Relaxed structures from a DFT study of Sn on Ni's site at the 1/2⟨110⟩ edge dislocation in Ni (Fm-3m)

They can include metastable forms and reference structures, such as a clean host or a free molecule. Learned potentials proposed many of the starting structures, and made any amorphous part.

The defect in the dipole's cell (Ni743Sn, net moment 475.9 μB), relaxed in RPBE with the first 504 atoms held:
744
Lattice="39.1815 0 0 0.065 24.6281 2.177 0 0 8.7077" pbc="T T T"
Ni 5.108 1.244 0.644
Ni 7.734 1.296 0.631
Ni 10.379 1.299 0.629
Ni 13.014 1.258 0.639
Ni 28.683 6.847 0.636
Ni 23.668 6.92 0.636
Ni 26.174 6.865 0.636
Ni 31.193 6.863 0.636
Ni 33.701 6.915 0.635
Ni 21.172 7.009 0.636
Ni 36.202 7.001 0.634
Ni 18.698 7.128 0.649
Ni 38.684 7.111 0.64
Ni 36.464 0.9 0.699
Ni 39.068 1.021 0.682
Ni 2.495 1.144 0.663
Ni 15.633 1.165 0.658
Ni 1.95 7.242 0.672
Ni 16.267 7.271 0.694
Ni 4.35 7.377 0.751
Ni 13.881 7.39 0.792
Ni 6.726 7.414 0.866
Ni 9.112 7.386 0.933
Ni 11.504 7.396 0.901
Ni 17.029 3.124 1.344
Ni 3.725 3.226 1.322
Ni 14.4 3.247 1.309
Ni 6.372 3.305 1.284
Ni 9.052 3.316 1.261
Ni 11.738 3.307 1.273
Ni 32.53 2.794 1.404
Ni 35.106 2.874 1.392
Ni 19.637 2.994 1.37
Ni 37.691 2.981 1.375
Ni 1.107 3.103 1.352
Ni 24.971 8.947 1.364
Ni 27.45 8.913 1.356
Ni 29.931 8.911 1.356
Ni 32.411 8.943 1.363
Ni 22.498 9.021 1.375
Ni 34.887 9.013 1.372
Ni 20.04 9.131 1.393
Ni 37.35 9.117 1.386
Ni 0.614 9.246 1.412
Ni 17.6 9.268 1.424
Ni 3.046 9.382 1.454
Ni 15.171 9.404 1.471
Ni 5.475 9.473 1.51
Ni 12.743 9.474 1.529
Ni 37.196 15.342 1.452
Ni 0.458 15.472 1.48
Ni 2.919 15.581 1.495
Ni 15.308 15.595 1.495
Ni 5.393 15.655 1.505
Ni 7.874 15.692 1.512
Ni 10.355 15.694 1.513
Ni 12.835 15.663 1.506
Ni 7.901 9.487 1.557
Ni 10.321 9.48 1.565
Ni 7.706 5.32 1.839
Ni 10.4 5.315 1.826
Ni 4.979 5.29 1.928
Ni 13.115 5.297 1.888
Ni 18.449 5.08 2.047
Ni 2.304 5.186 2.016
Ni 15.824 5.208 1.991
Ni 26.131 4.813 2.101
Ni 28.675 4.793 2.104
Ni 31.219 4.811 2.102
Ni 23.583 4.872 2.093
Ni 33.765 4.868 2.095
Ni 21.026 4.964 2.076
Ni 36.318 4.956 2.081
Ni 38.884 5.065 2.058
Ni 33.618 11.035 2.101
Ni 36.073 11.129 2.122
Ni 38.519 11.255 2.146
Ni 6.521 23.87 2.143
Ni 9.123 23.899 2.14
Ni 11.729 23.88 2.143
Ni 18.88 11.273 2.152
Ni 1.777 11.389 2.175
Ni 16.441 11.41 2.183
Ni 4.22 11.498 2.208
Ni 13.998 11.509 2.219
Ni 6.668 11.551 2.242
Ni 38.304 17.478 2.225
Ni 1.602 17.592 2.234
Ni 4.101 17.68 2.233
Ni 6.608 17.737 2.232
Ni 11.627 17.743 2.233
Ni 14.134 17.693 2.233
Ni 9.118 17.758 2.233
Ni 35.293 23.446 2.207
Ni 37.903 23.568 2.189
Ni 1.325 23.69 2.171
Ni 16.931 23.709 2.169
Ni 3.924 23.797 2.155
Ni 14.329 23.814 2.152
Ni 9.111 11.559 2.261
Ni 11.552 11.55 2.251
Ni 1.19 1.083 2.85
Ni 16.941 1.103 2.846
Ni 3.801 1.199 2.83
Ni 14.324 1.217 2.825
Ni 6.419 1.277 2.813
Ni 9.055 1.302 2.806
Ni 11.7 1.285 2.81
Ni 29.938 6.85 2.813
Ni 24.92 6.888 2.813
Ni 27.428 6.852 2.813
Ni 32.447 6.885 2.813
Ni 22.418 6.961 2.812
Ni 34.953 6.954 2.812
Ni 19.931 7.065 2.817
Ni 37.446 7.053 2.812
Ni 0.732 7.174 2.829
Ni 17.476 7.196 2.843
Ni 34.812 13.142 2.85
Ni 35.164 0.845 2.885
Ni 37.765 0.959 2.868
Ni 3.156 7.313 2.882
Ni 15.07 7.342 2.914
Ni 37.253 13.266 2.881
Ni 0.512 13.399 2.909
Ni 17.709 13.417 2.911
Ni 2.961 13.516 2.931
Ni 15.26 13.531 2.935
Ni 5.305 19.762 2.947
Ni 7.85 19.805 2.942
Ni 10.393 19.809 2.942
Ni 12.938 19.773 2.947
Ni 5.539 7.412 2.986
Ni 12.693 7.405 3.028
Ni 5.42 13.593 2.951
Ni 7.882 13.627 2.967
Ni 10.342 13.628 2.97
Ni 12.802 13.6 2.956
Ni 36.792 19.465 3.01
Ni 0.195 19.583 2.977
Ni 2.755 19.685 2.958
Ni 15.489 19.701 2.958
Ni 7.917 7.398 3.088
Ni 10.31 7.385 3.107
Ni 7.709 3.316 3.446
Ni 10.396 3.313 3.439
Ni 38.988 3.041 3.541
Ni 18.335 3.058 3.535
Ni 2.413 3.166 3.515
Ni 15.718 3.189 3.505
Ni 5.044 3.275 3.48
Ni 13.074 3.287 3.467
Ni 26.21 8.926 3.536
Ni 28.69 8.908 3.532
Ni 31.171 8.923 3.536
Ni 23.733 8.979 3.546
Ni 33.65 8.973 3.544
Ni 33.817 2.83 3.576
Ni 36.397 2.925 3.561
Ni 21.267 9.072 3.56
Ni 36.121 9.061 3.555
Ni 18.818 9.197 3.583
Ni 38.576 9.179 3.574
Ni 1.832 9.315 3.608
Ni 16.385 9.34 3.623
Ni 35.98 15.273 3.609
Ni 38.416 15.409 3.645
Ni 3.975 21.765 3.647
Ni 6.55 21.832 3.638
Ni 11.697 21.841 3.638
Ni 14.274 21.78 3.647
Ni 9.123 21.859 3.636
Ni 4.26 9.437 3.658
Ni 13.957 9.45 3.677
Ni 6.689 9.487 3.714
Ni 9.111 9.482 3.743
Ni 11.531 9.481 3.729
Ni 1.686 15.53 3.666
Ni 16.54 15.546 3.665
Ni 4.155 15.623 3.677
Ni 14.072 15.634 3.678
Ni 6.633 15.678 3.686
Ni 9.115 15.697 3.69
Ni 11.595 15.683 3.687
Ni 37.983 21.548 3.684
Ni 1.394 21.666 3.663
Ni 9.055 5.318 4.001
Ni 11.751 5.312 4.023
Ni 6.346 5.315 4.052
Ni 14.48 5.262 4.12
Ni 19.742 5.019 4.241
Ni 37.598 5.008 4.248
Ni 0.997 5.125 4.218
Ni 17.145 5.144 4.201
Ni 3.63 5.245 4.156
Ni 24.858 4.838 4.275
Ni 27.404 4.798 4.28
Ni 29.947 4.797 4.28
Ni 32.491 4.835 4.277
Ni 22.306 4.915 4.263
Ni 35.04 4.909 4.266
Ni 32.387 11.005 4.269
Ni 34.847 11.077 4.288
Ni 37.297 11.19 4.31
Ni 0.557 11.322 4.337
Ni 17.661 11.343 4.344
Ni 2.625 23.747 4.339
Ni 5.222 23.839 4.325
Ni 15.63 23.765 4.337
Ni 7.821 23.89 4.318
Ni 10.426 23.895 4.318
Ni 13.029 23.852 4.323
Ni 2.998 11.449 4.368
Ni 5.444 11.532 4.402
Ni 12.774 11.536 4.413
Ni 15.22 11.467 4.377
Ni 7.89 11.559 4.431
Ni 10.331 11.557 4.436
Ni 37.078 17.414 4.389
Ni 0.359 17.538 4.409
Ni 2.849 17.64 4.411
Ni 5.354 17.713 4.409
Ni 12.881 17.723 4.41
Ni 15.385 17.654 4.41
Ni 7.863 17.752 4.409
Ni 10.373 17.755 4.41
Ni 36.598 23.506 4.375
Ni 39.206 23.63 4.357
Ni 39.068 1.021 5.036
Ni 2.495 1.144 5.017
Ni 5.109 1.244 4.998
Ni 15.633 1.165 5.012
Ni 7.734 1.296 4.985
Ni 10.379 1.299 4.983
Ni 13.014 1.258 4.993
Ni 28.683 6.847 4.99
Ni 23.668 6.92 4.989
Ni 26.174 6.865 4.99
Ni 31.193 6.863 4.99
Ni 33.701 6.915 4.989
Ni 21.172 7.009 4.99
Ni 36.202 7.001 4.988
Ni 18.698 7.128 5.003
Ni 38.684 7.111 4.994
Ni 1.95 7.242 5.026
Ni 16.267 7.271 5.048
Ni 36.033 13.2 5.043
Ni 36.464 0.9 5.053
Ni 4.35 7.376 5.105
Ni 13.881 7.39 5.146
Ni 38.473 13.333 5.073
Ni 1.735 13.461 5.097
Ni 16.486 13.479 5.1
Ni 4.189 13.56 5.118
Ni 6.651 13.615 5.137
Ni 9.112 13.63 5.148
Ni 11.572 13.618 5.142
Ni 14.032 13.571 5.123
Ni 1.477 19.636 5.143
Ni 4.031 19.727 5.128
Ni 14.212 19.741 5.128
Ni 6.578 19.788 5.12
Ni 9.122 19.812 5.119
Ni 11.665 19.796 5.121
Ni 6.726 7.414 5.22
Ni 38.089 19.525 5.168
Ni 9.112 7.386 5.287
Ni 11.504 7.395 5.255
Ni 6.372 3.305 5.638
Ni 9.051 3.316 5.615
Ni 11.738 3.307 5.626
Ni 35.106 2.874 5.746
Ni 19.637 2.994 5.724
Ni 37.691 2.981 5.728
Ni 1.107 3.103 5.706
Ni 17.029 3.124 5.698
Ni 3.725 3.226 5.675
Ni 14.4 3.247 5.663
Ni 24.971 8.947 5.717
Ni 27.45 8.913 5.71
Ni 29.931 8.911 5.71
Ni 32.411 8.943 5.716
Ni 22.498 9.021 5.729
Ni 34.887 9.013 5.726
Ni 20.04 9.131 5.746
Ni 37.35 9.117 5.739
Ni 32.53 2.794 5.758
Ni 0.614 9.246 5.765
Ni 17.6 9.268 5.778
Ni 3.046 9.382 5.808
Ni 15.171 9.404 5.825
Ni 37.196 15.342 5.806
Ni 0.458 15.472 5.834
Ni 2.919 15.581 5.849
Ni 15.308 15.595 5.849
Ni 0.1 21.609 5.85
Ni 2.686 21.719 5.832
Ni 15.564 21.736 5.831
Ni 5.263 21.803 5.819
Ni 12.985 21.815 5.818
Ni 7.837 21.851 5.813
Ni 10.41 21.855 5.814
Ni 5.475 9.473 5.864
Ni 7.901 9.487 5.911
Ni 10.321 9.48 5.919
Ni 12.743 9.474 5.883
Ni 5.393 15.655 5.858
Ni 7.874 15.692 5.866
Ni 10.355 15.694 5.867
Ni 12.835 15.663 5.86
Ni 36.681 21.485 5.874
Ni 7.706 5.32 6.193
Ni 10.4 5.315 6.18
Ni 13.115 5.297 6.241
Ni 15.824 5.208 6.345
Ni 4.98 5.29 6.282
Ni 23.583 4.872 6.447
Ni 33.765 4.868 6.449
Ni 21.026 4.964 6.43
Ni 36.318 4.956 6.435
Ni 18.449 5.08 6.401
Ni 38.884 5.065 6.412
Ni 2.304 5.186 6.37
Ni 26.131 4.813 6.455
Ni 28.675 4.793 6.458
Ni 31.219 4.811 6.456
Ni 33.618 11.035 6.455
Ni 36.073 11.129 6.476
Ni 18.88 11.273 6.506
Ni 38.519 11.255 6.5
Ni 1.777 11.389 6.529
Ni 16.441 11.41 6.537
Ni 37.903 23.568 6.542
Ni 1.325 23.69 6.525
Ni 16.931 23.709 6.523
Ni 3.924 23.797 6.508
Ni 14.329 23.814 6.506
Ni 6.521 23.87 6.497
Ni 9.123 23.899 6.494
Ni 11.729 23.88 6.496
Ni 4.22 11.498 6.562
Ni 13.998 11.509 6.572
Ni 6.668 11.551 6.596
Ni 9.111 11.559 6.614
Ni 11.552 11.55 6.605
Ni 38.304 17.478 6.579
Ni 1.602 17.592 6.588
Ni 4.101 17.68 6.587
Ni 6.608 17.737 6.586
Ni 11.627 17.743 6.587
Ni 14.134 17.693 6.587
Ni 9.118 17.758 6.587
Ni 35.293 23.446 6.561
Ni 35.164 0.845 7.239
Ni 37.765 0.959 7.222
Ni 1.19 1.083 7.204
Ni 16.941 1.103 7.2
Ni 3.801 1.199 7.184
Ni 14.324 1.217 7.179
Ni 6.419 1.277 7.167
Ni 9.056 1.302 7.16
Ni 11.699 1.285 7.164
Ni 29.938 6.85 7.167
Ni 24.92 6.888 7.167
Ni 27.428 6.852 7.167
Ni 32.447 6.885 7.167
Ni 22.418 6.961 7.166
Ni 34.953 6.954 7.166
Ni 19.931 7.065 7.171
Ni 37.446 7.053 7.167
Ni 0.732 7.174 7.183
Ni 17.476 7.196 7.197
Ni 3.156 7.313 7.236
Ni 34.812 13.142 7.204
Ni 37.253 13.266 7.235
Ni 15.07 7.342 7.268
Ni 5.539 7.412 7.34
Ni 0.512 13.399 7.263
Ni 17.709 13.417 7.265
Ni 2.961 13.516 7.285
Ni 15.26 13.531 7.289
Ni 5.42 13.593 7.305
Ni 7.882 13.627 7.321
Ni 10.342 13.628 7.324
Ni 12.802 13.6 7.31
Ni 0.195 19.583 7.331
Ni 2.755 19.685 7.312
Ni 15.489 19.701 7.312
Ni 5.305 19.762 7.3
Ni 7.85 19.805 7.296
Ni 10.393 19.809 7.296
Ni 12.938 19.773 7.301
Ni 7.917 7.398 7.442
Ni 12.694 7.405 7.382
Ni 36.792 19.465 7.364
Ni 10.31 7.385 7.461
Ni 5.044 3.275 7.834
Ni 7.709 3.316 7.8
Ni 10.396 3.314 7.793
Ni 13.074 3.287 7.821
Ni 33.817 2.83 7.93
Ni 36.397 2.925 7.915
Ni 38.988 3.041 7.895
Ni 18.335 3.058 7.889
Ni 2.413 3.167 7.869
Ni 15.718 3.19 7.859
Ni 26.21 8.926 7.89
Ni 28.69 8.908 7.886
Ni 31.171 8.923 7.89
Ni 23.733 8.979 7.9
Ni 33.65 8.973 7.898
Ni 21.267 9.072 7.914
Ni 36.121 9.061 7.909
Ni 18.818 9.197 7.937
Ni 38.576 9.179 7.928
Ni 1.832 9.315 7.962
Ni 16.385 9.34 7.977
Ni 4.26 9.437 8.012
Ni 13.957 9.45 8.031
Ni 35.98 15.273 7.963
Ni 38.416 15.409 7.999
Ni 1.686 15.53 8.02
Ni 16.54 15.546 8.019
Ni 4.155 15.623 8.031
Ni 14.072 15.634 8.032
Ni 6.633 15.678 8.04
Ni 9.115 15.697 8.045
Ni 11.595 15.683 8.042
Ni 37.984 21.548 8.038
Ni 1.394 21.666 8.017
Ni 3.975 21.765 8.001
Ni 6.55 21.832 7.992
Ni 11.697 21.841 7.992
Ni 14.274 21.78 8.001
Ni 9.123 21.859 7.99
Ni 6.689 9.487 8.068
Ni 9.111 9.482 8.098
Ni 11.531 9.481 8.083
Ni 6.346 5.315 8.406
Ni 9.054 5.318 8.355
Ni 11.751 5.312 8.377
Ni 3.63 5.245 8.51
Ni 14.48 5.262 8.474
Ni 24.858 4.838 8.629
Ni 27.404 4.798 8.634
Ni 29.947 4.797 8.635
Ni 32.491 4.835 8.631
Ni 22.306 4.915 8.617
Ni 35.04 4.909 8.62
Ni 19.742 5.019 8.595
Ni 37.598 5.008 8.602
Ni 0.997 5.125 8.572
Ni 17.145 5.144 8.556
Ni 32.387 11.005 8.623
Ni 34.847 11.077 8.642
Ni 37.297 11.19 8.664
Ni 0.557 11.322 8.691
Ni 17.661 11.343 8.698
Ni 2.998 11.449 8.722
Ni 15.22 11.467 8.731
Ni 37.078 17.414 8.743
Ni 36.598 23.506 8.729
Ni 39.206 23.63 8.711
Ni 2.625 23.747 8.694
Ni 5.222 23.839 8.679
Ni 15.63 23.765 8.691
Ni 7.821 23.89 8.672
Ni 10.426 23.895 8.672
Ni 13.029 23.852 8.677
Ni 5.444 11.532 8.757
Ni 12.774 11.536 8.767
Ni 7.89 11.559 8.785
Ni 10.331 11.557 8.79
Ni 0.359 17.538 8.763
Ni 2.85 17.64 8.765
Ni 5.354 17.713 8.763
Ni 12.881 17.723 8.764
Ni 15.385 17.654 8.764
Ni 7.863 17.752 8.763
Ni 10.373 17.755 8.764
Ni 36.033 13.2 9.397
Ni 38.473 13.333 9.427
Ni 1.735 13.461 9.452
Ni 16.486 13.479 9.454
Ni 4.189 13.56 9.472
Ni 6.651 13.615 9.491
Ni 9.112 13.63 9.502
Ni 11.572 13.618 9.496
Ni 14.032 13.571 9.477
Ni 38.089 19.525 9.522
Ni 1.477 19.636 9.497
Ni 4.031 19.727 9.482
Ni 14.212 19.741 9.482
Ni 6.578 19.788 9.475
Ni 9.121 19.812 9.473
Ni 11.665 19.796 9.475
Ni 36.681 21.485 10.228
Ni 0.1 21.609 10.204
Ni 2.686 21.719 10.186
Ni 15.564 21.736 10.185
Ni 5.263 21.803 10.173
Ni 12.985 21.815 10.173
Ni 7.837 21.851 10.168
Ni 10.41 21.855 10.168
Ni 26.06 0.732 0.713
Ni 28.666 0.71 0.719
Ni 31.269 0.732 0.721
Ni 23.457 0.811 0.705
Ni 33.867 0.798 0.715
Ni 20.855 0.917 0.693
Ni 18.245 1.041 0.678
Ni 24.808 2.799 1.398
Ni 27.382 2.753 1.404
Ni 29.956 2.754 1.406
Ni 22.226 2.885 1.387
Ni 25.065 15.101 1.359
Ni 32.34 15.124 1.355
Ni 22.639 15.214 1.413
Ni 34.767 15.208 1.409
Ni 20.212 15.359 1.454
Ni 17.769 15.489 1.48
Ni 28.714 17.203 1.945
Ni 26.341 17.106 1.963
Ni 31.096 17.187 2.002
Ni 23.772 11.036 2.106
Ni 26.234 10.981 2.087
Ni 28.697 10.966 2.076
Ni 31.158 10.983 2.084
Ni 21.32 11.14 2.126
Ni 23.952 17.208 2.116
Ni 33.469 17.217 2.109
Ni 35.863 17.345 2.19
Ni 21.553 17.364 2.194
Ni 19.108 17.493 2.224
Ni 16.63 17.606 2.232
Ni 27.407 23.311 2.221
Ni 30.056 23.31 2.229
Ni 24.766 23.366 2.209
Ni 32.684 23.356 2.225
Ni 22.144 23.466 2.199
Ni 19.531 23.59 2.186
Ni 27.482 13.028 2.794
Ni 29.923 13.037 2.792
Ni 25.033 13.055 2.822
Ni 32.367 13.065 2.817
Ni 27.362 0.715 2.893
Ni 29.975 0.722 2.902
Ni 24.759 0.766 2.886
Ni 32.571 0.762 2.898
Ni 22.151 0.865 2.88
Ni 19.549 0.979 2.865
Ni 22.585 13.145 2.854
Ni 20.149 13.282 2.885
Ni 23.166 19.359 3.039
Ni 20.591 19.484 3
Ni 18.035 19.6 2.973
Ni 34.162 19.349 3.074
Sn 25.996 19.295 3.178
Ni 28.82 19.286 3.214
Ni 31.469 19.288 3.172
Ni 26.286 15.086 3.51
Ni 28.706 15.105 3.482
Ni 31.127 15.11 3.507
Ni 28.669 2.748 3.583
Ni 23.518 2.838 3.57
Ni 26.095 2.77 3.579
Ni 31.243 2.771 3.584
Ni 20.932 2.939 3.557
Ni 23.851 15.14 3.563
Ni 33.553 15.156 3.56
Ni 21.428 15.288 3.612
Ni 18.992 15.426 3.646
Ni 32.754 21.327 3.746
Ni 22.031 21.45 3.704
Ni 24.624 21.389 3.75
Ni 35.378 21.425 3.711
Ni 19.434 21.571 3.682
Ni 16.85 21.686 3.663
Ni 27.463 21.347 3.791
Ni 30.104 21.3 3.772
Ni 29.91 17.195 4.14
Ni 27.529 17.177 4.152
Ni 32.283 17.186 4.231
Ni 25.003 11.003 4.273
Ni 27.466 10.971 4.257
Ni 29.926 10.973 4.255
Ni 22.545 11.083 4.293
Ni 20.099 11.205 4.315
Ni 25.118 17.111 4.269
Ni 22.752 17.287 4.34
Ni 34.661 17.275 4.333
Ni 20.334 17.431 4.389
Ni 17.872 17.553 4.407
Ni 26.084 23.33 4.392
Ni 28.76 23.329 4.415
Ni 31.381 23.332 4.408
Ni 23.432 23.431 4.391
Ni 33.991 23.397 4.394
Ni 20.83 23.53 4.371
Ni 18.228 23.652 4.355
Ni 20.853 0.917 5.05
Ni 18.245 1.041 5.033
Ni 26.258 13.039 4.984
Ni 28.701 13.036 4.966
Ni 31.144 13.047 4.979
Ni 23.809 13.093 5.017
Ni 33.59 13.096 5.01
Ni 21.368 13.213 5.047
Ni 26.06 0.729 5.064
Ni 28.663 0.703 5.072
Ni 31.273 0.734 5.079
Ni 23.46 0.804 5.058
Ni 33.868 0.799 5.07
Ni 18.93 13.351 5.076
Ni 16.759 19.653 5.142
Ni 21.905 19.422 5.2
Ni 35.487 19.404 5.212
Ni 19.316 19.543 5.162
Ni 24.547 19.297 5.348
Ni 32.815 19.307 5.301
Ni 30.111 19.282 5.383
Ni 27.46 19.282 5.453
Ni 22.228 2.883 5.74
Ni 25.07 15.101 5.727
Ni 27.493 15.107 5.672
Ni 29.915 15.108 5.666
Ni 32.339 15.124 5.708
Ni 24.808 2.798 5.751
Ni 27.382 2.752 5.757
Ni 29.954 2.751 5.76
Ni 22.642 15.215 5.767
Ni 34.766 15.208 5.763
Ni 20.213 15.358 5.808
Ni 17.769 15.489 5.834
Ni 18.143 21.629 5.849
Ni 26.032 21.284 5.92
Ni 31.429 21.301 5.939
Ni 23.342 21.386 5.898
Ni 34.068 21.368 5.904
Ni 20.735 21.508 5.87
Ni 28.771 21.299 5.958
Ni 28.716 17.202 6.304
Ni 26.234 10.983 6.441
Ni 28.696 10.97 6.43
Ni 31.157 10.983 6.437
Ni 26.324 17.191 6.355
Ni 31.096 17.186 6.355
Ni 23.773 11.037 6.46
Ni 21.321 11.141 6.48
Ni 23.943 17.205 6.478
Ni 33.469 17.217 6.463
Ni 35.863 17.345 6.544
Ni 21.551 17.362 6.547
Ni 19.53 23.59 6.541
Ni 19.108 17.494 6.578
Ni 16.631 17.607 6.586
Ni 27.407 23.3 6.565
Ni 30.067 23.316 6.591
Ni 24.766 23.353 6.554
Ni 32.686 23.357 6.58
Ni 22.138 23.468 6.558
Ni 27.48 13.037 7.148
Ni 29.923 13.037 7.145
Ni 27.361 0.711 7.246
Ni 24.76 0.763 7.239
Ni 22.159 0.857 7.23
Ni 19.551 0.977 7.218
Ni 22.587 13.15 7.209
Ni 25.033 13.059 7.179
Ni 32.367 13.065 7.17
Ni 20.149 13.282 7.239
Ni 29.966 0.711 7.251
Ni 32.569 0.76 7.252
Ni 18.038 19.6 7.327
Ni 34.16 19.348 7.428
Ni 23.202 19.356 7.407
Ni 20.603 19.483 7.353
Ni 26.006 19.286 7.542
Ni 31.46 19.287 7.527
Ni 28.787 19.281 7.575
Ni 28.709 15.105 7.838
Ni 28.668 2.746 7.936
Ni 23.519 2.837 7.923
Ni 26.095 2.77 7.932
Ni 31.241 2.768 7.936
Ni 20.934 2.937 7.909
Ni 26.286 15.105 7.868
Ni 31.128 15.11 7.86
Ni 23.854 15.154 7.924
Ni 33.553 15.156 7.913
Ni 21.429 15.289 7.966
Ni 18.993 15.426 8
Ni 19.438 21.57 8.036
Ni 16.851 21.685 8.016
Ni 24.681 21.32 8.062
Ni 27.393 21.278 8.097
Ni 30.096 21.293 8.129
Ni 32.751 21.325 8.099
Ni 22.04 21.445 8.059
Ni 35.377 21.425 8.065
Ni 27.521 17.191 8.477
Ni 29.908 17.196 8.495
Ni 25.003 11.003 8.627
Ni 27.466 10.971 8.61
Ni 29.927 10.971 8.608
Ni 22.545 11.083 8.646
Ni 25.14 17.179 8.578
Ni 32.282 17.186 8.585
Ni 20.099 11.205 8.669
Ni 22.759 17.29 8.697
Ni 34.661 17.275 8.687
Ni 20.336 17.431 8.743
Ni 26.084 23.329 8.729
Ni 23.459 23.404 8.732
Ni 33.99 23.397 8.748
Ni 20.836 23.526 8.725
Ni 18.229 23.651 8.709
Ni 17.873 17.553 8.76
Ni 28.727 23.298 8.755
Ni 31.375 23.328 8.763
Ni 26.258 13.037 9.335
Ni 28.705 13.028 9.318
Ni 31.145 13.047 9.332
Ni 23.807 13.092 9.369
Ni 33.591 13.096 9.364
Ni 21.367 13.214 9.4
Ni 18.93 13.351 9.43
Ni 21.896 19.422 9.549
Ni 19.315 19.543 9.514
Ni 16.759 19.653 9.495
Ni 24.515 19.304 9.574
Ni 35.487 19.404 9.566
Ni 27.443 19.278 9.686
Ni 30.112 19.282 9.733
Ni 32.816 19.307 9.654
Ni 27.507 15.078 10.018
Ni 29.919 15.108 10.02
Ni 26.026 21.333 10.22
Ni 23.355 21.386 10.24
Ni 20.736 21.508 10.224
Ni 18.143 21.629 10.202
Ni 28.745 21.29 10.297
Ni 31.427 21.3 10.293
Ni 34.067 21.368 10.258
